DFT results

We ran r²SCAN on HfZrAg [I4mm] and found that its ρ$_{ab}$ (phonon-limited, 300 K) is 21.55 micro-ohm cm, its phonon-limited electrical resistivity ρ$_{c}$ at 300 K is 19.47 micro-ohm cm, its electron-phonon coupling constant λ is 0.231 and its electronic mean free path ℓ at 300 K is 10.43 nm. We ran r²SCAN on CaRhSi3 [I4mm] (on the lattice of CaRhGe3) and found that its ρ$_{ab}$ (phonon-limited, 300 K) is 55.99 micro-ohm cm, its phonon-limited electrical resistivity ρ$_{c}$ at 300 K is 44.92 micro-ohm cm, its electron-phonon coupling constant λ is 0.927 and its electronic mean free path ℓ at 300 K is 3.708 nm. We ran r²SCAN on BaSrAg$_{2}$Zn$_{2}$ [P$\bar{3}$m1] and found that its ρ$_{ab}$ (phonon-limited, 300 K) is 16.83 micro-ohm cm, its phonon-limited electrical resistivity ρ$_{c}$ at 300 K is 49.52 micro-ohm cm, its electron-phonon coupling constant λ is 0.385 and its electronic mean free path ℓ at 300 K is 9.494 nm. We ran r²SCAN on BaLaCu$_{2}$Ge$_{2}$ [P$\bar{3}$m1] and found that its ρ$_{ab}$ (phonon-limited, 300 K) is 24.14 micro-ohm cm, its phonon-limited electrical resistivity ρ$_{c}$ at 300 K is 313.5 micro-ohm cm, its electron-phonon coupling constant λ is 0.313 and its electronic mean free path ℓ at 300 K is 7.687 nm. When YHf2 [R-3m] is calculated with r²SCAN, the ρ$_{ab}$ (phonon-limited, 300 K) is 78.51 micro-ohm cm, the phonon-limited electrical resistivity ρ$_{c}$ at 300 K is 93.37 micro-ohm cm, the electron-phonon coupling constant λ is 0.893 and the electronic mean free path ℓ at 300 K is 2.485 nm. When BaSr2CaZn [P4/mmm] is calculated with r²SCAN, the ρ$_{ab}$ (phonon-limited, 300 K) is 86.67 micro-ohm cm, the phonon-limited electrical resistivity ρ$_{c}$ at 300 K is 77.81 micro-ohm cm, the electron-phonon coupling constant λ is 0.407 and the electronic mean free path ℓ at 300 K is 3.660 nm. We ran r²SCAN on Be$_{5}$Ti [P6/mmm] and found that its ρ$_{ab}$ (phonon-limited, 300 K) is 27.42 micro-ohm cm, its phonon-limited electrical resistivity ρ$_{c}$ at 300 K is 30.02 micro-ohm cm, its electron-phonon coupling constant λ is 0.371 and its electronic mean free path ℓ at 300 K is 8.064 nm. When Sc$_{6}$Sn$_{2}$C [P$\bar{3}$m1] is calculated with r²SCAN, the ρ$_{ab}$ (phonon-limited, 300 K) is 69.17 micro-ohm cm, the phonon-limited electrical resistivity ρ$_{c}$ at 300 K is 109.3 micro-ohm cm, the electron-phonon coupling constant λ is 0.497 and the electronic mean free path ℓ at 300 K is 2.152 nm.